- Ag₂BrCl (010) (Fmm2, orthorhombic), film 17.7 angstroms in thickness: HSEsol (remark: doubtful: it includes the strain energy of another functional's geometry) surface energy per unit area 0.1 J/m²
- CoNiPt₂ (110) (P4/mmm, tetragonal), film 3.8 angstroms in thickness: r²SCAN average nearest-neighbor distance ⟨d_NN⟩ 2.544 Å, film thickness (nucleus to nucleus) 1.859 Å, minimum nearest-neighbour distance 2.511 Å